crystal	system	method	remark	0 K thermochemical limit for the reaction [eV]
gas-phase dissociative ionization e⁻ + MoCp(allyl)(CO) → MoCp(allyl)⁺ + CO + 2 e⁻	-	r2SCAN-D4//ωB97X-D3(BJ)	not checked against measurements; a ground state's spin is unsure	8.11
gas-phase dissociative ionization e⁻ + MoMe(CO)2 → MoMe(CO)⁺ + CO + 2 e⁻	-	ωB97M-V//ωB97X-D3(BJ)	not checked against measurements	8.25
gas-phase DEA channel TaCl4(O2CH) + e⁻ → TaCl4⁻ + O2CH	-	PBE0-D3(BJ)//ωB97X-D3(BJ)	not checked against measurements; a ground state's spin is unsure	2.27
the gas-phase dissociative electron attachment e⁻ + FeI3 → FeI2 + I⁻	-	CCSD(T)//ωB97X-D3(BJ)	not checked against measurements; some of this molecule's thresholds have a large triples correction	-1.60
electron-induced ion-pair dissociation of gaseous TiCl4(AsH3) into AsH3⁺ and TiCl4⁻	-	ωB97M-V//ωB97X-D3(BJ)	not checked against measurements; far from the other functionals	6.62
gas-phase electron-impact dissociative ionization SbHF2 + e⁻ → H⁺ + SbF2 + 2e⁻	-	ωB97M-V//ωB97X-D3(BJ)	not checked against measurements	16.12
the gas-phase dissociative ionization e⁻ + CHFI2 → CFI2⁺ + H + 2 e⁻	-	CCSD(T)//ωB97X-D3(BJ)	-	11.65
gas-phase dissociative ionization e⁻ + TaF5(SMe2) → TaF4(SMe2)⁺ + F + 2 e⁻	-	PBE0-D3(BJ)//ωB97X-D3(BJ)	not checked against measurements	12.38
gas-phase dissociative electron attachment e⁻ + AlF3(py) → AlF2(py)⁻ + F	py: pyridine	PBE0-D3(BJ)//ωB97X-D3(BJ)	not checked against measurements; a ground state's spin is unsure	5.78
the gas-phase dissociative ionization e⁻ + SbH2(tBu) → SbH2⁺ + tBu + 2 e⁻	-	B2GP-PLYP-D3(BJ)//ωB97X-D3(BJ)	not checked against measurements	10.66
gas-phase electron-impact dissociative ionization e + GaFBr2 → GaBr2⁺ + F + 2e	-	CCSD(T)//ωB97X-D3(BJ)	not checked against measurements	13.01
reaction CuH2(g) + e⁻ → CuH⁺(g) + H⁻(g) + e⁻	-	PBE0-D3(BJ)//ωB97X-D3(BJ)	not checked against measurements	10.11
gas-phase dissociative ionization e⁻ + TiEtCl3 → TiCl3⁺ + C2H5 + 2 e⁻	-	ωB97M-V//ωB97X-D3(BJ)	not checked against measurements	11.16
dissociative electron attachment to gas-phase NbO2Br yielding NbOBr⁻ + O	-	PBE0-D3(BJ)//ωB97X-D3(BJ)	not checked against measurements	4.77
the gas-phase dissociative electron attachment e⁻ + AlMe2(AsH3) → AlMe2⁻ + AsH3	-	CCSD(T)//ωB97X-D3(BJ)	not checked against measurements	-0.70
gas-phase ion-pair formation e⁻ + AlH3(NCMe) → AlH2(NCMe)⁺ + H⁻ + e⁻	NCMe: acetonitrile	CCSD(T)//ωB97X-D3(BJ)	not checked against measurements	8.15